amorphous InGaZnO4 (a-InGaZnO4), O atom (bonded to 1 Ga and 3 Zn; 2.98 Å from the defect) at an O vacancy (charge +2; the missing O was bonded to 1 In, 1 Ga and 2 Zn; nearest metals Zn at 1.9 Å, Ga at 2.1 Å, Zn at 2.5 Å, In at 3.0 Å and Ga at 3.1 Å)
functional: r2SCAN meta-GGA
remark: not checked against measurements; a learned potential made the glass; without the cell's charged background, about 0.2 eV higher per unit of positive charge; with the core hole its sign may differ
initial-state O 1s core-level binding energy shift relative to the O average in the defect-free film: 1.43 eV
initial-state ΔBE(O 1s) vs. the same atom without the defect: 0.65 eV

non-crystalline In–Ga–Zn oxide with [In]:[Ga]:[Zn] = 3:1:2, O atom (bonded to 2 In, 1 Ga and 1 Zn; 2.86 Å from the defect) at an O vacancy (charge +2; the missing O was bonded to 3 In and 1 Zn; nearest metals In at 2.4 Å, In at 2.4 Å, In at 2.4 Å, Zn at 2.9 Å and In at 3.2 Å)
functional: r2SCAN meta-GGA
remark: not checked against measurements; a learned potential made the glass; without the cell's charged background, about 0.2 eV higher per unit of positive charge; with the core hole its sign may differ
initial-state O 1s core-level binding energy shift relative to the O average in the defect-free film: 0.75 eV
initial-state ΔBE(O 1s) vs. the same atom without the defect: 0.24 eV

non-crystalline In–Ga–Zn oxide with [In]:[Ga]:[Zn] = 4:1:1, O atom (neighbours In at 2.06 Å (which has 6 O), In at 2.07 Å (5 O), In at 2.18 Å (6 O)), pristine, quenched model 1
functional: r2SCAN meta-GGA
remark: not checked against measurements; a learned potential made the glass
initial-state O 1s core-level binding energy shift relative to the O average in the defect-free film: -0.06 eV

non-crystalline In–Ga–Zn oxide with [In]:[Ga]:[Zn] = 1:1:2, O atom (bonded to 2 Ga and 1 Zn; 2.77 Å from the defect) at interstitial H (charge -1; as H on metal; nearest metals Zn at 1.6 Å, Zn at 1.9 Å, Zn at 2.6 Å, Ga at 2.8 Å and Zn at 3.2 Å)
functional: r2SCAN meta-GGA
remark: not checked against measurements; a learned potential made the glass; usually not the lowest form at this charge; without the cell's charged background, about 0.2 eV higher per unit of positive charge; with the core hole its sign may differ
initial-state O 1s core-level binding energy shift relative to the O average in the defect-free film: -0.30 eV
initial-state ΔBE(O 1s) vs. the same atom without the defect: -0.06 eV